Calculated properties

formula & space group & case & functional & remark & result \\
\hline
freestanding (100)-oriented antipolar Pbca HfO$_2$ thin film with a thickness of 6 cation layers & - & 10.0 × 5.2 × 5.0 Å cell setting, -1.5% equibiaxial strain, adsorbate-free & HSE06 on r2SCAN+rVV10 geometries & not checked against measurements; it may have no barrier to the lower form; only metastable & surface energy per unit area (mean of both faces, relative to the equally strained crystal) 2.0 J/m2; energy above the unstrained bulk P21/c phase 616.3 meV per cation; abs(E$_{vac}$(top face) − E$_{vac}$(bottom face)) 0.35 eV \\
TiN(5 5 3) & #225 & stepped surface vicinal to Ti-ended (111), unreconstructed, first excited edge termination in PBEsol at mid-range μ, 2-fold coordinated Ti as least-coordinated atom, 0.33 fewer N atoms per period than bulk and terraces & r2SCAN+rVV10 on rescaled PBEsol geometries & not checked against measurements; run without spin, though a magnetic state lies lower & surface energy per unit area (chemical potentials midway between the pure elements' limits) 4.6 J/m2 \\
a free-standing (100) film of 8 cation layers cut from anatase (I41/amd) TiO2 & - & 2×1 cell, with 3 × (O added as a peroxide) on each face per 72 Å² cell & one-shot HSE06 on r2SCAN+rVV10 orbitals and geometries & not checked against measurements & surface energy per unit area (mean of both faces, relative to the crystal and free O2 at 0 K) 1.3 J/m2; E$_{ads}$ per O bound as peroxide (vs. bare film + O$_2$, negative if favorable) 0.966 eV; ionization energy shift with respect to the bare film (referenced to the bulk band edge, average of both faces) 0.25 eV \\
Rh & Fm-3m & (5 3 -1) surface, unreconstructed, vicinal to (110) & LDA on rescaled PBEsol geometries & not checked against measurements & surface energy per unit area 3.2 J/m2 \\
(11$\bar{2}$0) slab in vacuum with 10 cation layers cleaved from bulk wurtzite ZnO (space group P6_3mc) & - & 29 Å² surface cell, 1 × (one O swapped for 2 Cl) on each of the top and bottom faces & one-shot HSE06 on r2SCAN+rVV10 orbitals and geometries & not checked against measurements & surface energy per unit area (mean of both faces, relative to the crystal and free HCl and H2O at 0 K) 0.1 J/m2; energy relative to the bulk wurtzite (P63mc) phase and free HCl and H2O at 0 K 13.6 meV per cation; E(products) − E(reactants) per O replaced by 2 Cl when the clean slab reacts with HCl and liberates H$_2$O -1.752 eV; ionization energy shift with respect to the bare film (referenced to the bulk band edge, average of both faces) 0.28 eV \\
isolated slab with 6 metal-atom layers built from bulk P42/nmc Hf$_{0.5}$Zr$_{0.5}$O$_2$ in the (001) orientation & - & indexing cell 3.6 × 3.6 × 5.2 Å, alternate-plane Hf/Zr order, substitution per face: 2 × (2 F for one O) per 26 Å² & one-shot HSE06 on r2SCAN+rVV10 orbitals and geometries & not checked against measurements; it may have no barrier to the lower form; only metastable & surface energy per unit area (mean of both faces, relative to the crystal and free HF and H2O at 0 K) -0.8 J/m2; ΔE vs. bulk m-phase (P21/c) and free HF and H$_2$O at 0 K -96.1 meV per cation \\
substrate-free ZrO$_2$ film with a thickness of 6 cation layers, cut parallel to the (010) plane of the polar Pca21 crystal & - & polarization axis c, -3% applied biaxial strain, adsorbate-free & HSE06 on r2SCAN+rVV10 geometries & not checked against measurements; it may have no barrier to the lower form; only metastable & surface energy per unit area (mean of both faces, relative to the equally strained crystal) 1.7 J/m2; energy above the unstrained bulk P21/c phase 593.2 meV per cation; abs(E$_{vac}$(top face) − E$_{vac}$(bottom face)) 0.05 eV \\
Ir & Fm-3m & (210) surface, unreconstructed, vicinal to (110) & LDA on rescaled PBEsol geometries & not checked against measurements & surface energy per unit area 3.7 J/m2 \\